Calculated properties

Within PET-OMat-S (machine-learned potential), lithium on the silver site (next to 10 Ag and 2 Pt) in PtAg8 intermetallic (I4/mmm) (1 in 24) is found to have a substitution energy of -0.8 eV. Within SevenNet-0 (machine-learned potential), copper on the titanium site (site 2 of 2) in Ni3Ti-type TiPt3 (1 in 8) is found to have a substitution energy of 2.7 eV. Within r²SCAN+rVV10, iridium on the nickel site in a sheet of NiS2 (nickel sulfide) (1 in 8) is found to have a substitution energy of 1.3 eV. Within DFT-PBEsol, selenium on the oxygen site (site 2 of 3) in Ba6O5F (C2/m) (1 in 15) is found to have a substitution energy of 2.5 eV. Hafnium on the plutonium site in MgCu2-type PuAl2 (1 in 16) was studied in DFT-r2SCAN (remark: doubtful: the cell isn't fully relaxed), where its substitution energy equals -1.1 eV. Na substituting for Ca in BaCa2MgSi2O8 (P-3) (1 in 6) was studied in PET-OMat-S (machine-learned potential), where its substitution energy equals 3.4 eV. Within DFT-HSE06, F substituting for Cl in RbBr2Cl (P-1) (1 in 6) is found to have a substitution energy of -1.3 eV. Within DFT-HSE06, zirconium on the scandium site (8-fold site) in Sc3Zn2Ga intermetallic (P-3m1) (1 in 18) is found to have a substitution energy of 0.3 eV. Antimony on the selenium site in Sn3SeTe2 (P-3m1) (1 in 4) was studied in DFT (LDA) (remark: doubtful: it includes the strain energy of another functional's geometry), where its substitution energy equals 0.9 eV. Within DFT-r2SCAN, copper on the palladium site in ZrPd2Au intermetallic (I4/mmm) (1 in 16) is found to have a substitution energy of 1.1 eV. F substituting for O (site 2 of 8) in Hf3ZrO8 (Pm) (1 in 16) was studied in BEEF-vdW (remark: doubtful: it includes the strain energy of another functional's geometry), where its substitution energy equals 1.1 eV. Within SevenNet-l3i5+D3(BJ) (machine-learned potential), chlorine on the oxygen site (4-fold site) in RbScSe2O6 (P63mc) (1 in 24) is found to have a substitution energy of 1.4 eV. Hafnium on the scandium site (site 1 of 2) in YSc2N3 (yttrium scandium nitride) (Pmmn) (1 in 8) was studied in DFT-PBEsol, where its substitution energy equals -0.6 eV. Within DFT-r2SCAN, silicon on the nitrogen site (6-fold site) in Mg5ZnN4 (magnesium zinc nitride) (Pmmn) (1 in 16) (remark: doubtful) is found to have a substitution energy of 4.3 eV. Within DFT-PBEsol, Ag substituting for Ru in YRu2Ga2C (P4/mmm) (1 in 8) is found to have a substitution energy of 2.5 eV. Silicon on the copper site (next to 4 Al and 4 Cu) in β1-Cu3Al (1 in 24) was studied in r²SCAN+rVV10, where its substitution energy equals 0.8 eV.